Q: What does PBEsol give for rhombohedral YInSc2O6 in R32, rhombohedral?
A: The cell parameter a is 5.556 Å, the c is 13.72 Å, the crystallographic density D_x is 5.294 g cm⁻³, the nearest-neighbor distance averaged over all atoms is 2.067 Å, the shortest Y nearest-neighbour distance is 2.141 Å and the longest Y bond length in the first coordination shell is 2.141 Å.

Q: What does PBEsol give for tetragonal CuIn3As2Se2 in P-4m2, tetragonal (-3% uniaxial strain along [110]) (remark: doubtful)?
A: The mean transverse strain ε_trans is 1.221 %.

Q: What does PBE give for monoclinic Ag3Cu3Sn2 in Pm, monoclinic (+3% uniaxial strain along [100])?
A: The average volume per atom is 17.2 Å³/atom.

Q: What does HSE06@PBE give for rhombohedral RbLiNb2O6 in R32, rhombohedral (on the lattice of KLiNb2O6)?
A: The theoretical bandgap energy is 3.65 eV.

Q: What does PBEsol give for orthorhombic Nb2CuAl in Pmmm, orthorhombic (+1% biaxial strain in the (001) plane)?
A: The density of electronic states g(E) within roughly 0.2 eV on either side of the Fermi level is 0.674 states/eV per atom, the average Fermi velocity is 3.772 10⁵ m/s, the energy relative to the unstrained structure is 2.121 meV atom⁻¹ and the average in-plane stress (tensile positive) is 2.254 GPa.

Task: estimate the PBE result for tetragonal Mn2FeZnC in P4/mmm, tetragonal (+1.6% uniaxial strain along [001]).
Answer: average volume per atom 11.4 Å³/atom

Q: What does PET-OMat-S (machine-learned potential) give for orthorhombic TiTaNbAl9 in Fmm2, orthorhombic?
A: The average volume per atom is 16.0 Å³/atom.

Task: estimate the SevenNet-0 (machine-learned potential) result for Zr3NbO8 in R-3m (remark: without LO-TO splitting).
Answer: highest optical phonon frequency at Γ 497 1/cm

Q: What does PET-OMAD-S (machine-learned potential) give for PbSnS2 in P21/m (remark: doubtful: it includes the strain energy of another functional's geometry)?
A: The energy relative to the Pmc21 ordering is 8.577 meV atom⁻¹.

Q: What does PBEsol give for CuAu-I ordered InGaAs2 in P-4m2, tetragonal (+1% uniaxial strain along [110])?
A: The average volume per atom is 25.4 Å³/atom.

Q: What does WC give for MgZnO2 in R-3m (+2% biaxial strain in the (0001) plane, other dimensions held)?
A: The average electron effective mass is 0.24 m_e.

Task: estimate the MACE-MPA-0+D3(BJ) (machine-learned potential) result for tetragonal ScSi2TaO8 in I-4m2, tetragonal (+2% uniaxial strain along [001]).
Answer: average volume per atom 10.7 Å³/atom

Task: estimate the PBEsol result for hexagonal NiIn2SnO6 in P-6m2, hexagonal.
Answer: cell parameter a 3.504 Å, c 11.60 Å, crystallographic density D_x 6.770 g cm⁻³, nearest-neighbor distance averaged over all atoms 2.001 Å, shortest In nearest-neighbour distance 2.155 Å and longest In bond length in the first coordination shell 2.582 Å

Task: estimate the PBE+D3(BJ) result for trigonal TaMoS2Se2 in P3m1, trigonal (at 6 GPa).
Answer: DOS at E_F 0.523 states/eV per atom

Task: estimate the PBEsol result for rock-salt PbTe in Fm-3m.
Answer: polycrystalline Poisson's ratio ν (Hill average) 0.247, polycrystalline longitudinal elastic wave velocity v_l 3.126 km s⁻¹, polycrystalline transverse sound velocity 1.811 km s⁻¹ and θ_D^el 185.7 K
Experiment gives it a Poisson's ratio of 0.27 (cubic, polycrystal, 293 K, isotropic average from single-crystal data), a longitudinal speed of sound of 2900 m/s (NaCl type), a transverse speed of sound of 1610 m/s (rock-salt, ultrasonic) and a Debye temperature of 125 K (cubic, single crystal).

Q: What does PBEsol give for hexagonal ZrTaN2 in P-6, hexagonal?
A: The crystallographic density D_x is 10.46 g cm⁻³, the nearest-neighbor distance averaged over all atoms is 2.155 Å, the cell parameter a is 5.276 Å, the c is 5.929 Å and the average nearest-neighbor distance at the 6-coordinate Ta site is 2.167 Å.